Compound; System; Theory; Result
gaseous InMeCl2⁻; doublet, anion of: dichloro(methyl)indium; ωB97X-D3(BJ); "zero-point energy 0.997 eV; smallest harmonic wavenumber 68 cm-1; highest harmonic frequency 3149 cm-1"
gaseous FeCp(CO)2⁺; triplet, cation of: dicarbonyl(cyclopentadienyl)iron; ωB97X-D3(BJ); zero-point energy 2.777 eV
gaseous GeCl3(OSiMe3)⁻; doublet, anion of: trichloro(trimethylsiloxy)germane; ωB97X-D3(BJ); zero-point energy 3.244 eV
gaseous SeS2; name: selenium disulfide; ωB97X-D3(BJ); zero-point energy 0.075 eV
gaseous BiPh⁻; doublet, anion of: phenylbismuth; ωB97X-D3(BJ); zero-point energy 2.408 eV
gaseous Me2S2; name: dimethyl disulfide; ωB97X-D3(BJ); zero-point energy 2.130 eV
gaseous MoHF2⁺; triplet, cation of: difluorohydridomolybdenum; ωB97X-D3(BJ); zero-point energy 0.286 eV
gaseous InCl(AsH3)⁻; doublet, anion of: (arsine)chloroindium; ωB97X-D3(BJ); "zero-point energy 0.660 eV; smallest harmonic wavenumber 72 cm-1; highest harmonic frequency 2277 cm-1"